Calculations on an Al_Ni center in Ni2Si in Pnma (energetically preferred site among the inequivalent ones) with RPBE on r²SCAN geometries (remark: not checked against measurements) yield a solution energy of Al relative to bulk Al and bulk Ni of 0.80 eV.
Calculations on the oxygen vacancy near the interface between amorphous Al2O3 and ZnO(11-20) (in a-Al2O3, 5.3 Å from interface 2, site bonded to 3 Al, EF at the ZnO VBM, referenced to molecular O2) with HISS (remark: one site in one model; a nearby site is lower; a lower state of another sort isn't counted; not converged with the cell's size; a lower structure may be missing; not checked against measurements) yield a defect formation energy in charge state +2 of -1.52 eV.
Calculations on an ordered monolayer of the thiol C4H10S (R-SH → RS* + H*, R = butyl, H* on a surface anion) on clean MgO(100) (surface density 3.79 molecules per nm², 1 in each cell) with rev-vdW-DF2 (remark: this kind of calculation missed its lab check; such changes were mostly too negative; protons moved, so the layer isn't quite the equation's product) yield a Φ_coated − Φ_uncoated (step in E_vac at zero band bending) of -1.03 eV.
With PBE0-D3(BJ)/SMD//B3LYP-D4, we obtain for Ge-Si bond oxidation in an aqueous medium with H2O2 as the oxidizing agent (SiGe represented by a Ge(OH)F2-SiH3 cluster) (3 additional explicit water molecules, 1 M etchant, stepwise oxidation) (remark: this method missed its lab check; no saddle was found, so a constrained structure stands in for it) a Gibbs energy of the first transition state relative to the separated reactants (Si-O forms, Ge-Si breaks and H transfer, 25 °C) of 36.7 kJ/mol.
With r²SCAN+rVV10, we obtain for the reaction O-H* + TiCl4 → O-TiCl3* + HCl (first ligand exchange) on OH-terminated anatase TiO2(001) with 4.7 terminal OH groups per nm² (1.28 nm² surface cell) (remark: not checked against measurements) an energy of the separated products relative to the separated reactants, at the best site found of -0.54 eV.
Calculations on antipolar orthorhombic (Pbca) ZrO2 with Y on 6.25% of the cation sites and Cl on 3.12% of the anion sites (stress-free, one quasi-random Zr30Y2O62Cl2 cell) with DFT-LDA (remark: not checked against measurements) yield a smallest pseudocubic lattice constant of 5.034 angstrom, an intermediate pseudocubic lattice constant of 5.071 angstrom and a longest pseudocubic axis of 5.252 angstrom.
With optB88-vdW//rev-vdW-DF2, we obtain for the reaction PF3* → PF2* + F* on Al/Ru-terminated RuAl(110) (remark: not checked against measurements) a surface reaction energy ΔE, each adsorbate in its own cell of -0.50 eV.
Calculations on a Ge dangling bond (backed by two Si and one Ge) near the interface of SiO2 on relaxed Si0.5Ge0.5(001) (1.4 Å into the Si0.5Ge0.5 from interface 1, total charge +1, reaction: Ge-H + H on an anion → bare Ge + H2) with r2SCAN meta-GGA (remark: one path at one site in one model; the reactants have a lower arrangement; only H's modes are counted; the same calculation in HSE06 missed its lab check) yield a ΔZPE of the forward barrier for H of -0.109 eV, a zero-point energy contribution to the forward reaction barrier for deuterium of -0.077 eV, a ΔZPE of the reverse barrier with hydrogen of -0.024 eV, a ZPE correction to the reverse activation energy (D) of -0.017 eV, a zero-point energy of the products minus that of the reactants, with hydrogen of -0.085 eV and a zero-point energy correction to the reaction energy, with deuterium of -0.060 eV.
Calculations on interstitial sulfur in the subsurface region of stepped Mo(321) (S coverage of 1.8 atoms/nm², most favorable site 2.15 to 4.3 Å beneath the surface) with r²SCAN+rVV10 on rescaled rev-vdW-DF2 geometries (remark: the same calculation in rev-vdW-DF2 missed its lab check on pure metals; metastable, as a structure with a displaced host atom lies over 1 eV lower) yield an energy change on absorbing S from H2S(g) and releasing H2(g) (negative if energetically favourable) of 3.71 eV and an energy difference ΔE with respect to S at the surface adsorption site of 6.77 eV.
With r2SCAN meta-GGA, we obtain for the In_Si–Ni_i center in Si (total spin moment of 1 μB in the 0 charge state and 0 μB in the -1 charge state, with a metastable structure in the -1 charge state) (remark: such energies were too low in their lab check) a photon energy of vertical emission on electron capture at charge 0, if radiative of 0.20 eV, a Franck-Condon photoionization energy for electron release from charge -1 of 0.35 eV, a vertical emission energy for radiative hole capture at charge state -1 of 0.42 eV and an E_abs for hole photoemission to the valence band from q = 0 (vertical) of 0.57 eV.
Calculations on an O atom (bonded to 3 Ga; 2.70 Å from the defect) (the lower in shift of 2 such) at interstitial H (charge -1; as H on metal; nearest metals Ga at 1.6 Å, Ga at 2.0 Å, Ga at 2.7 Å, Ga at 2.9 Å and Ga at 2.9 Å) in amorphous Ga2O3 with r2SCAN meta-GGA (remark: not checked against measurements; a learned potential made the glass; usually not the lowest form at this charge; without the cell's charged background, about 0.2 eV higher per unit of positive charge; with the core hole its sign may differ) yield an O 1s binding energy shift without final-state effects, relative to the O average in the defect-free film of -0.45 eV and a defect-induced initial-state shift in the O 1s binding energy of the same atom of -0.11 eV.
Calculations on an O atom (bonded to 3 In and 1 Zn; 3.14 Å from the defect) at an O vacancy with one H 4.1 Å away (charge +1; as H on metal; the missing O was bonded to 4 In; the metals nearest to the vacant site are In at 2.2 Å, In at 2.3 Å, In at 2.5 Å, In at 2.7 Å and Zn at 2.9 Å) in amorphous In-Zn oxide (In:Zn = 5:1) with HSE06 on r²SCAN geometries (remark: such values missed their lab check; a learned potential made the glass) yield an electric quadrupole coupling constant C_Q of the O-17 nucleus of 2.58 MHz.
With r2SCAN meta-GGA, we obtain for Cd on Ga's site next to Cd on Ga's site in wurtzite GaN in P63mc (net spin 1 μB at charge -1 and 0 μB at charge -2) (remark: the pair isn't bound at some charges; such values missed their lab check) an E_rel (q = -1, from the q = -2 geometry) of 0.28 eV, a S (q = -1, from the q = -2 geometry) of 5.8, an effective harmonic phonon energy of the q = -1 potential energy curve in the -1/-2 configuration coordinate diagram of 31 meV, an E_rel (q = -2, from the q = -1 geometry) of 0.31 eV, a S (q = -2, from the q = -1 geometry) of 6.3 and an effective harmonic phonon energy of the q = -2 potential energy curve in the -1/-2 configuration coordinate diagram of 35 meV.
Calculations on the recoil ejection of ZnCl from the surface of restructured form of amorphous InGaZnO4 with OH, subsequently with OH swapped for Cl at 6.9/nm² (Zn at z_top − 1.70 Å (z_top = highest atom), ZnCl kicked as one unit along the outward normal with its shared ligands, bonded to the surface via 3 Zn-O, 1 Zn-Cl and 2 Cl-Zn, A = 1.16 nm², T = 0 K, 13.2 eV recoil, single trajectory) with r²SCAN molecular dynamics (remark: a learned potential made the glass) yield a net potential-energy increase ΔEp after 87.88 fs of 5.80 eV, a net potential-energy increase ΔEp after 104.1 fs of 6.67 eV, a net potential-energy increase ΔEp after 122.69 fs of 7.29 eV, a net potential-energy increase ΔEp after 147.45 fs of 7.53 eV, a net potential-energy increase ΔEp after 174.27 fs of 8.24 eV and a net potential-energy increase ΔEp after 208.25 fs of 9.09 eV.
With PBEsol ΔSCF on HSE06 geometries, we obtain for an O atom (bonded to 3 Al at 1.83 to 2.03 Å; 1.4 Å from the defect's centre; 2.4 Å into the amorphous Al2O3 from the interface at the N face (000-1) of Al0.25Ga0.75N) at an O vacancy (charge +2; 1.7 Å into the amorphous Al2O3 from the interface at the N face (000-1) of Al0.25Ga0.75N) in a stack of Al2O3 on Al0.25Ga0.75N(0001) (remark: atoms' shifts narrowly missed their lab check; one small model of the interface; the glass has partly ordered; includes a wider rearrangement of the stack) an EB(O 1s, with defect) − EB(O 1s, same atom without defect) of 1.34 eV, an initial-state term of ΔEB(O 1s) relative to the same atom in the defect-free model of 1.95 eV and a final-state component of the O 1s CLS vs. the same atom in the defect-free cell of -0.61 eV.
Calculations on a Ga atom (bonded to 6 O; to 5 O without the defect; 2.58 Å from the defect) at two interstitial H from a split H2 (charge 0; as one H on metal and a hydroxyl; the metals nearest to either H are In at 1.8 Å, Ga at 2.6 Å, In at 2.7 Å, In at 2.7 Å and In at 2.8 Å) in amorphous oxide of In and Ga in the atomic ratio 2:1 with HSE06 on r²SCAN geometries (remark: such values missed their lab check; a learned potential made the glass) yield a nuclear quadrupole coupling constant C_Q of ⁷¹Ga of -11.7 MHz.